Within r2SCAN+SOC, TiNbGaAl (space group Pmmm) (+2% biaxial strain in the (100) plane) is found to have an electronic density of states near the Fermi level (within about 0.2 eV) of 0.507 states/eV per atom, a mean Fermi velocity ⟨v_F⟩ of 5.215 10⁵ m/s, a strain energy of 4.366 meV per atom and an average of the two in-plane principal stresses (tension taken as positive) of 2.117 GPa.